With PET-OMat-S+D3(BJ) (machine-learned potential), we obtain for Rb5CuSb2 (#166) a heat of formation of -0.32 eV per atom.
Calculations on a 2D form of SnSe5 (#12) (1 layer thick) with r2SCAN meta-GGA (remark: doubtful: it includes the strain energy of another functional's geometry) yield a heat of formation of -0.08 eV per atom.
Calculations on V4InGaC2 (#187) with r2SCAN meta-GGA yield a heat of formation of -0.54 eV per atom.
With DFT-LDA, we obtain for Pd2AuCu4 (Cmcm) (remark: doubtful: it includes the strain energy of another functional's geometry) a heat of formation of -0.05 eV per atom.
With PET-OMAD-S (machine-learned potential), we obtain for Au2SnBi (P-6m2) a heat of formation of -0.12 eV per atom.
With r²SCAN+SOC, we obtain for Pd8Cu2In (#12) (remark: doubtful: it includes the strain energy of another functional's geometry) a heat of formation of -0.23 eV per atom.
With r²SCAN+SOC, we obtain for ScPd5Zn4 (P4/mmm) (remark: doubtful: it includes the strain energy of another functional's geometry) a heat of formation of -0.65 eV per atom.
Calculations on Au6Ag2Ge (#65) with HSE06 hybrid DFT (remark: doubtful: it includes the strain energy of another functional's geometry) yield a heat of formation of 0.04 eV per atom.
With WC, we obtain for BaSrO2 (Cmmm) (remark: doubtful: it includes the strain energy of another functional's geometry) a heat of formation of -2.56 eV per atom.
Calculations on Hf3Ru4Al (#47) with MACE-MPA-0 (machine-learned potential) yield a heat of formation of -0.80 eV per atom.
Calculations on CsK3Mg2Pb2 (#6) with r²SCAN+rVV10 yield a heat of formation of -0.22 eV per atom.
With r²SCAN+SOC, we obtain for Mo3InS3 (P63/m) (remark: doubtful: it includes the strain energy of another functional's geometry) a heat of formation of -0.62 eV per atom.